AuCuSb2 in No. 164; PBE; DOS within ~0.2 eV of E_F 0.421 states/eV per atom; mean carrier speed at the Fermi energy 8.099 10⁵ m/s; modulus of rigidity (Hill average) 19.98 GPa; Young's modulus (Voigt–Reuss–Hill average) 55.32 GPa; c11 104.1 GPa; c12 75.35 GPa
eta2-AlCu(100) surface, thickness t = 4.0 Å; r2SCAN; DOS within ~0.2 eV of E_F 0.421 states/eV per atom
ZrTiN(100) surface in No. 31, thickness t = 6.3 Å; LDA; DOS within ~0.2 eV of E_F 1.021 states/eV per atom
CrAlB3(010) surface in No. 8, thickness t = 4.4 Å; LDA (remark: doubtful); DOS within ~0.2 eV of E_F 0.528 states/eV per atom
alpha-AuTi3 in Pm-3m; PBE; DOS within ~0.2 eV of E_F 1.651 states/eV per atom
CaAu2Cd, slab model of the (110) surface, approx. thickness 7 Å, Mg instead of the outermost Ca; PBEsol (remark: doubtful); DOS within ~0.2 eV of E_F 0.357 states/eV per atom
LiGeSi in No. 160; PBE; DOS within ~0.2 eV of E_F 0.290 states/eV per atom; mean carrier speed at the Fermi energy 7.488 10⁵ m/s
ScTaMnCo in No. 99; r2SCAN; DOS within ~0.2 eV of E_F 0.358 states/eV per atom; mean carrier speed at the Fermi energy 2.884 10⁵ m/s
TiCo2Al2 in I4mm, (110) surface, 7.9 Å film; PBEsol; DOS within ~0.2 eV of E_F 0.862 states/eV per atom
TaZrS4 in P2/m, sheet, 1 layer; PBEsol; DOS within ~0.2 eV of E_F 0.367 states/eV per atom
RhCo in No. 166; vdW-DF-C09; DOS within ~0.2 eV of E_F 1.597 states/eV per atom; mean carrier speed at the Fermi energy 3.402 10⁵ m/s; spin polarisation of the electronic states near the Fermi level -21.94 %; largest atomic spin magnetic moment 1.753 μ_B
theta-tantalum nitride(11-20) surface in No. 187, thickness t = 4.4 Å; optB86b-vdW; DOS within ~0.2 eV of E_F 1.080 states/eV per atom